First-principles data

At the HSE06 fit to orders level, Na2MnO3 (C2/m) (transition: Néel) shows a Néel temperature in the mean-field approximation from a fit to HSE06 energies of magnetic configurations of 71 K and a Weiss temperature θ from exchange constants fitted to HSE06 spin-configuration energies of -52 K.